DFT results

Formula & Space group & Functional & Formation enthalpy [eV per atom] \\
\hline
Cs₆Ga₁₇Ge₄As₁₃ & F4̄3m & r2SCAN+rVV10 & -0.36 \\
Ba5In3HfTa3O18 & C2/m & r2SCANh & -3.01 \\